1. YTiIr in P4/nmm: DFT (r2SCAN) field gradient Vzz (Ir) 4.45 ×10²¹ V/m², field gradient's asymmetry (Ir) 0.00, quadrupole coupling size (Ir) 87.9 MHz, highest NQR line (Ir) 43.9 MHz
2. BaFeIrAs2 in I-4m2: DFT (r2SCAN) field gradient Vzz (Ir) 8.08 ×10²¹ V/m², field gradient's asymmetry (Ir) 0.07, quadrupole coupling size (Ir) 160 MHz, highest NQR line (Ir) 79.8 MHz
3. MnIrZn2 in I4/mmm: DFT (r2SCAN) field gradient Vzz (Ir) 2.65 ×10²¹ V/m², field gradient's asymmetry (Ir) 0.00
4. ScTiIrGa in P4mm: DFT (r2SCAN) field gradient Vzz (Ir) -15.9 ×10²¹ V/m², field gradient's asymmetry (Ir) 0.00, quadrupole coupling size (Ir) 313 MHz, highest NQR line (Ir) 157 MHz
5. LaPtZnGe2 in P4/nmm: DFT (r2SCAN) field gradient Vzz (Pt) -6.33 ×10²¹ V/m², field gradient's asymmetry (Pt) 0.00
6. Ca2Pt3AuAl4 in P-4m2: DFT (r2SCAN) field gradient Vzz (Au) 15.5 ×10²¹ V/m², field gradient's asymmetry (Au) 0.00
7. La2AuAl in P21/m: DFT (r2SCAN) field gradient Vzz (Au) 31.9 ×10²¹ V/m², field gradient's asymmetry (Au) 0.77, quadrupole coupling size (Au) 423 MHz, highest NQR line (Au) 231 MHz
8. ZrIrAl5 in P4/mmm: DFT (r2SCAN) field gradient Vzz (Ir) 7.73 ×10²¹ V/m², field gradient's asymmetry (Ir) 0.00
9. MnPt2Au in I4/mmm: DFT (r2SCAN) field gradient Vzz (Au) -11.5 ×10²¹ V/m², field gradient's asymmetry (Au) 0.00, quadrupole coupling size (Au) 152 MHz, highest NQR line (Au) 76.1 MHz
10. RbCu2HgCl6 in P-1: r²SCAN+U+rVV10 field gradient Vzz (Hg) -57.3 ×10²¹ V/m², field gradient's asymmetry (Hg) 0.09
11. NiRhPt in Cmcm: DFT (r2SCAN) field gradient Vzz (Ni) -0.39 ×10²¹ V/m², field gradient's asymmetry (Ni) 0.97, quadrupole coupling size (Ni) 1.53 MHz, highest NQR line (Ni) 0.874 MHz, field gradient Vzz (Rh) -0.29 ×10²¹ V/m², field gradient's asymmetry (Rh) 0.79
12. Mg2Pd5Au2 in C2/m: DFT (r2SCAN) field gradient Vzz (Au) 8.32 ×10²¹ V/m², field gradient's asymmetry (Au) 0.24
13. Y2Co2IrB6 in Cmmm: DFT (r2SCAN) field gradient Vzz (Ir) -27.9 ×10²¹ V/m², field gradient's asymmetry (Ir) 0.61, quadrupole coupling size (Ir) 551 MHz, highest NQR line (Ir) 292 MHz
14. NbFe2Pt3 in P4/mmm: DFT (r2SCAN) field gradient Vzz (Nb) -0.85 ×10²¹ V/m², quadrupole coupling size (Nb) 6.61 MHz, highest NQR line (Nb) 1.10 MHz
15. BaAu2P4 in Fddd: DFT (r2SCAN) field gradient Vzz (Au) -74.0 ×10²¹ V/m², field gradient's asymmetry (Au) 0.01
16. SrAuAl in P213: DFT (r2SCAN) field gradient Vzz (Au) 34.3 ×10²¹ V/m², field gradient's asymmetry (Au) 0.00